## Cu₈As (#63)
r2SCAN meta-GGA results
shear modulus: 43 GPa
Young's modulus: 118 GPa